* O on N's site in a stack of monoclinic HfO2(001) between TaN(001) electrodes, 4.3 Å inside the electrode from interface 1, at a site bonded to 6 Ta, 7.5×10¹³ per cm²: DFT-r2SCAN (remark: one site in one model; includes a wider rearrangement of the stack; not checked against measurements) formation energy at the electrode's Fermi level (against O2 molecules and N2 molecules) -1.16 eV
* interstitial oxygen in a stack of amorphous HfO$_2$ sandwiched between TiN(001) electrodes with 5.2 more O atoms per nm², 2.3 Å into the electrode, measured from interface 1, 8.6×10¹³/cm²: LAK (remark: one site in one model; the defect moves or rebonds away from this site; not checked against measurements) formation energy at the electrode's Fermi level (against O2 molecules) 0.62 eV
* F_N in TiN(111)/o-Hf$_{0.5}$Zr$_{0.5}$O$_2$/TiN(111) (O excess of 5.6 nm⁻²), 6-fold Ti-coordinated site in the electrode, 1.0 Å from interface 1, 6.3×10¹³ cm⁻²: DFT-PBEsol (remark: one site in one model; not checked against measurements) formation energy at the electrode's Fermi level (against F2 molecules and N2 molecules) 0.64 eV
* F_O in the Mo(110)/a-SiO$_2$/Mo(110) stack with 1.8 excess O per nm², amorphous SiO$_2$ region, 9.1 Å away from the last atomic plane of the electrode at interface 1, bonded to 2×Si, 8.9×10¹³ cm⁻²: DFT-HSE06 (remark: one site in one model; includes a wider rearrangement of the stack; a lone defect's would differ; not checked against measurements) formation energy at the electrode's Fermi level (against F2 molecules and O2 molecules) 2.32 eV
* N_O in the TiN(001)/m-ZrO$_2$(010)/TiN(001) stack with 5.5 excess O per nm², 3-fold Zr-coordinated site in m-ZrO$_2$, 4.6 Å from the electrode's outermost plane at interface 1, 9.2×10¹³ cm⁻²: DFT-r2SCAN (remark: one site in one model; not checked against measurements) formation energy at the electrode's Fermi level (against N2 molecules and O2 molecules) 4.01 eV
* O interstitial in a stack of monoclinic HfO$_2$(010) between two W(110) electrodes, 1.6 Å from the outermost atomic plane of the electrode at interface 2, 9.4×10¹³ cm⁻²: DFT-r2SCAN (remark: one site in one model; not checked against measurements) formation energy at the electrode's Fermi level (against O2 molecules) -4.42 eV
* N_O in the TaC(001)–m-HfO$_2$(001)–TaC(001) capacitor stack, 3-fold Hf-coordinated site in m-HfO$_2$, 9.1 Å from the electrode's outermost plane at interface 1, 7.5×10¹³ cm⁻²: DFT-r2SCAN (remark: one site in one model; not checked against measurements) formation energy at the electrode's Fermi level (against N2 molecules and O2 molecules) 2.97 eV
* Si_Al in the TiN(001)/a-Al$_2$O$_3$/TiN(001) stack, z = 3.0 Å from the electrode's outer plane, interface 1, 4 O coordination, 8.6×10¹³ cm⁻²: DFT-PBEsol (remark: one site in one model; includes a wider rearrangement of the stack; not checked against measurements) formation energy at the electrode's Fermi level (against Si and fcc Al) 2.19 eV
* Cl on O's site in a stack of amorphous SiO2 between TaN(001) electrodes with 4.0 more O per nm², 2.5 Å from the electrode's outer plane at interface 1, at a site bonded to 1 Si + 1 Ta, 8.0×10¹³ per cm²: DFT-r2SCAN (remark: one site in one model; not checked against measurements) formation energy at the electrode's Fermi level (against Cl2 molecules and O2 molecules) 2.76 eV
* interstitial H in an Ru(0001)-electroded amorphous SiO$_2$ stack with an areal O excess of 1.1 nm⁻², 3.2 Å into the electrode, measured from interface 2, 10.5×10¹³/cm²: DFT-r2SCAN (remark: one site in one model; not checked against measurements) formation energy at the electrode's Fermi level (against H2 molecules) 0.32 eV
* an O vacancy in a stack of amorphous Al2O3 between Mo(110) electrodes with 6.2 more O per nm², 3.7 Å from the electrode's outer plane at interface 1, in the amorphous Al2O3, at a site bonded to 3 Al, 8.9×10¹³ per cm²: DFT-r2SCAN (remark: one site in one model; includes a wider rearrangement of the stack; not checked against measurements) formation energy at the electrode's Fermi level (against O2 molecules) 7.08 eV, scavenging energy to move this site's O into the electrode (negative if favourable) (between the electrode's inner atoms) 5.95 eV, energy to move this site's O to the nearer interface (negative if favourable) 2.31 eV
* La substituting for Hf in amorphous HfO$_2$ sandwiched between Pt(111) electrodes, z = 2.6 Å from the electrode's outer plane, interface 1, 6 O coordination, 9.9×10¹³ cm⁻²: DFT-PBEsol (remark: one site in one model; includes another atom's leaving its site; includes a wider rearrangement of the stack; not checked against measurements) formation energy at the electrode's Fermi level (against double hcp La and hcp Hf) 0.90 eV
* O vacancy in W(110)/a-SiO$_2$/W(110) with Δn_O = +1.8 nm⁻², interface 2, 1.7 Å from the electrode's outermost plane, site bonded to 1 Si and 2 W, 8.8×10¹³ /cm²: DFT-r2SCAN (remark: one site in one model; includes a wider rearrangement of the stack; not checked against measurements) formation energy at the electrode's Fermi level (against O2 molecules) 4.10 eV, scavenging energy to move this site's O into the electrode (negative if favourable) (between the electrode's inner atoms) 4.51 eV, energy to move this site's O to the nearer interface (negative if favourable) -0.02 eV
* O vacancy in an O-enriched stack of monoclinic HfO$_2$(010) between Mo(110) electrodes, 5.6 extra O per nm², interface 1, 1.9 Å from the electrode's outermost plane, site bonded to 2 Hf and 1 Mo, 9.4×10¹³ /cm²: DFT-PBEsol (remark: one site in one model; not checked against measurements) formation energy at the electrode's Fermi level (against O2 molecules) 4.82 eV, scavenging energy to move this site's O into the electrode (negative if favourable) (between the electrode's inner atoms) 3.85 eV, energy to move this site's O to the nearer interface (negative if favourable) 1.04 eV
* N_O in the TaN(001)/a-Al$_2$O$_3$/TaN(001) stack with 4.8 excess O per nm², interface 1, 2.1 Å from the electrode's outermost plane, site bonded to 2 Al and 1 Ta, 8.0×10¹³ /cm²: DFT-HSE06 (remark: one site in one model; not checked against measurements) formation energy at the electrode's Fermi level (against N2 molecules and O2 molecules) 3.18 eV
* La on Si's site in a stack of amorphous SiO$_2$ between TiN(001) electrodes with 1.7 more O per nm², interface 1, 2.9 Å from the electrode's outermost plane, site bonded to 1 N and 3 O, 8.6×10¹³ /cm²: LAK (remark: one site in one model; the defect moves or rebonds away from this site; not checked against measurements) formation energy at the electrode's Fermi level (against double hcp La and Si) -2.54 eV